Calculated properties

Crystal, Space group, Case, Method, Average volume per atom [Å³/atom]
Co1 Hf2 Zr1, Cmc2₁, -, GGA-PBEsol, 18.6
cesium tribromide (CsBr₃), R-3m, -, HSE06, 60.0
Al4 Mn1 Rh2, R-3m, -, PET-OMat-S (machine-learned potential), 14.9
Co1 La6 Sn2, P-62m, -1.5% biaxial strain in the (0001) plane, GGA-PBEsol, 28.6